First-principles data

K3S2Se2V (space group Cmm2) by GGA-PBEsol => compression modulus 7 GPa
BaTl2As2 (space group R-3m) by PET-OMat-S (machine-learned potential) => compression modulus 31 GPa
A15 Cr3Pt (space group Pm-3n) by PET-OMAD-S (machine-learned potential) => compression modulus 261 GPa
Zr6PtBiSb (space group P-6) by SevenNet-l3i5 (machine-learned potential) => compression modulus 109 GPa
CaNiSi2 (space group R3m) by GGA-PBEsol => compression modulus 89 GPa
FScSe (space group Cmcm) by r²SCAN => compression modulus 69 GPa
CuPt4 (space group I4/m) by HSE => compression modulus 241 GPa
BInZr3 (space group Pm-3m) by HSE => compression modulus 123 GPa
CuLaS3Sn (space group P21/m) by SevenNet-l3i5 (machine-learned potential) (remark: doubtful: it relaxed to a cell whose proportions differ from the given one's by over 8%) => compression modulus 34 GPa
Ti3W5 (space group Pmm2) by GGA-PBEsol => compression modulus 233 GPa
CdSSe2TeZn3 (space group Cm) by Stillinger-Weber (force field) => compression modulus 69 GPa
AlO8ScTa2 (space group Cmmm) by GGA-PBEsol => compression modulus 212 GPa
CInZr3 (space group Pm-3m) by HSE03 => compression modulus 143 GPa
AlNiZn (space group Imma) by PET-OMat-S (machine-learned potential) => compression modulus 110 GPa
Br2I2ORbTa (space group C2) by rVV10 => compression modulus 22 GPa
GaNiSc2 (space group P4/mmm) by HSE => compression modulus 97 GPa
Au3Mg5 (space group Cmmm) by GGA-PBEsol => compression modulus 72 GPa
Al2Se2SrTe2 (space group Pnc2) by GGA-PBEsol => compression modulus 29 GPa
C4NbV3 (space group Pm-3m) by PET-OMAD-S (machine-learned potential) => compression modulus 298 GPa
KLiSbTl (space group R3m) by AM05 => compression modulus 16 GPa
TaMo2N3 (space group Amm2) by GGA-PBEsol => compression modulus 369 GPa
Br2F4Rb2Te (space group I4/mmm) by SevenNet-l3i5 (machine-learned potential) => compression modulus 13 GPa
CHf3N3Nb (space group Immm) by GGA-PBEsol => compression modulus 286 GPa
K2HgSiS2Se2 (space group C2) by GGA-PBEsol => compression modulus 31 GPa
HMgPRa (space group P3m1) by PET-MAD-S 1.6 (machine-learned potential) => compression modulus 42 GPa
AgGa7 (space group Fm-3m) by r²SCAN => compression modulus 63 GPa
K4NiSe4Zn (space group C2/m) by GGA-PBEsol => compression modulus 30 GPa
Al3Ga4N3Sb4 (space group R3m) by GGA-PBEsol => compression modulus 58 GPa
GeSiW6 (space group Pm-3) by SevenNet-0 (machine-learned potential) => compression modulus 282 GPa
Ag2Al2S3Se (space group C2) by GGA-PBEsol => compression modulus 70 GPa
Hg2P4SiSn (space group I-4) by GGA-PBEsol => compression modulus 74 GPa
CdLiPtTa (space group F-43m) by GGA-PBEsol => compression modulus 164 GPa